Compound, Space group, Case, Method, Remark, Result
rhombohedral Pd₆GeBi, R-3m, (0001) in-plane biaxial strain of -1.5%, MACE-MPA-0 (machine-learned potential), -, E_strained − E_unstrained 4.668 meV atom⁻¹; direction-averaged in-plane stress σ_ip (positive for tension) -2.943 GPa
hexagonal NaSb₃O₉, P6/mmm, (0001) in-plane biaxial strain of -2%, LDA, doubtful, electronic density of states near the Fermi level (within about 0.4 eV) 0.509 states/eV per atom
orthorhombic TaSc₃O₇, C222₁, (010) in-plane biaxial strain of +0.8%, GGA-PBEsol, doubtful, harmonic average of the effective mass of holes over crystal directions 1.980 m₀
GeSi3, C2/m, -, GFN1-xTB (tight binding), -, theoretical energy gap 0.3 eV
dhcp Al, -, +1.5% [1-100]/[11-20] shear strain, EAM (force field), -, frequency of the lowest Γ-point optical mode (negative values denote imaginary frequencies) 65.98 cm-1
tetragonal Ni₃Co₃FeMn, P-4m2, -, MEAM (force field), -, bulk modulus 195 GPa
triclinic InAlSc₈N₁₀, P-1, -, GGA-PBEsol, -, theoretical smallest valence-to-conduction band gap at the same k-point 1.055 eV
monoclinic Ni₅Pd₃, Pm, (001) in-plane biaxial strain of +1.2%, GGA-PBEsol, -, lattice parameter along the a axis 4.535 Å; length of lattice vector b 2.646 Å; c lattice constant 8.241 Å; ρ_calc 10.29 g/cc; avg. NN distance r_NN 2.477 Å; shortest center-to-vertex distance in the Pd coordination polyhedron 2.530 Å
ZrTiWSi6, P2, "+1.5% biaxial strain in the (001) plane, other dimensions held", LAK, -, electronic density of states near the Fermi level (within about 0.2 eV) 0.240 states/eV per atom
Zr₂Se₃S, -, "2D form, in-plane ε_xx = ε_yy = +1.5%", GFN1-xTB (tight binding), doubtful, electron effective mass 1.16 m₀
trigonal Al₄Se₃S, P3m1, -, r2SCAN+D4, -, formation energy from the elements -0.9 eV atom⁻¹
NbTa2O6, P-3m1, -1.2% biaxial strain in the (0001) plane, GGA-PBE, -, lattice parameter along the a axis 3.583 Å; c lattice constant 8.354 Å; ρ_calc 9.846 g/cc; avg. NN distance r_NN 2.105 Å; shortest center-to-vertex distance in the Ta coordination polyhedron 2.046 Å; maximum distance from Ta to its first-shell neighbors 2.207 Å
monoclinic Ti₃HfO₈, C2/m, "+1.5% strain along [001], no Poisson relaxation", WC, doubtful, electron effective mass 0.93 m₀
trigonal PtSn₂Hf₂S₁₀, P3m1, -, LDA, -, harmonic average of the effective mass of holes over crystal directions 1.627 m₀
rhombohedral AlB₅N₆, R32, under uniaxial strain of -1.6% in the [11-20] direction, PBE+D3(BJ), -, lattice parameter along the a axis 4.513 Å; c lattice constant 19.53 Å; ρ_calc 2.409 g/cc; avg. NN distance r_NN 1.476 Å; shortest center-to-vertex distance in the B coordination polyhedron 1.412 Å; maximum distance from B to its first-shell neighbors 1.506 Å
rhombohedral NbLi₂AsO₆, R3, "+3% strain along [0001], no Poisson relaxation", GGA-PBEsol, -, avg. NN distance r_NN 1.910 Å; shortest center-to-vertex distance in the Nb coordination polyhedron 1.917 Å; maximum distance from Nb to its first-shell neighbors 2.079 Å